| compound | symmetry | system | functional | remark | result | experimental value |
|---|---|---|---|---|---|---|
| As2AuBaPt | P4/nmm, no. 129 | neutral nitrogen in an interstitial position, 30-atom cell | r²SCAN | - | density of electronic states g(E) within roughly 0.4 eV on either side of the Fermi level 0.327 states/eV per atom | - |
| In2S3 | Cc, no. 9 | - | HSE | - | threshold energy for strong absorption (10 per micrometer) 3.863 eV; reflectance at 589 nm 16.48 %; 589 nm refractive index 2.367; k (589 nm) 0.000; 193 nm refractive index 2.598; k (193 nm) 1.544 | In2S3 (γ, P-3m1): refractive index 2.84 (300 K, Sb-doped) |
| TaNb2Ge2 | P4/mbm | - | HSE | - | density of electronic states g(E) within roughly 0.4 eV on either side of the Fermi level 0.422 states/eV per atom | - |
| LaRhSn3 | I4mm, no. 107 | - | PET-MAD-S 1.6 (machine-learned potential) | - | ΔHf -0.70 eV atom⁻¹ | - |
| CaMgYZn(110) surface | F-43m, no. 216 | 10.4 Å film | r2SCAN+SOC | - | work function 3.48 eV | - |
| InLiMgO3(010) surface | Imm2, no. 44 | 8.6 Å film | SCAN | - | ionisation energy 5.67 eV | - |
| Ti8CN4 | R-3m | neutral Ti vacancy (4-fold site), 26-atom cell, from the pure elements | r²SCAN | - | E_f 4.17 eV | - |
| CdHK2Sb(100) surface | P21/m, no. 11 | 21.2 Å film | vdW-DF2 | - | CBM depth below vacuum 2.04 eV | - |
| GeNi6Te2(100) surface | I4mm, no. 107 | 5.5 Å film | HSE | - | density of electronic states g(E) within roughly 0.2 eV on either side of the Fermi level 0.462 states/eV per atom | - |
| OPbS | P213, no. 198 | - | WC | doubtful: the average over energy may be far from the value at the Fermi level itself, and can even change the other way | density of electronic states g(E) within roughly 0.4 eV on either side of the Fermi level 0.598 states/eV per atom | - |
| S5Se5Sn3Zr2 | P3m1, no. 156 | phosphorus substitutional on sulfur (site 3 of 5), 1 in 15 | LDA | doubtful: it includes the strain energy of another functional's geometry | energy of substitution 2.52 eV | - |
| In3PdRu2Sc3(10-10) surface | P-62m, no. 189 | 13.2 Å film | GGA-PBEsol | - | density of electronic states g(E) within roughly 0.2 eV on either side of the Fermi level 0.780 states/eV per atom | - |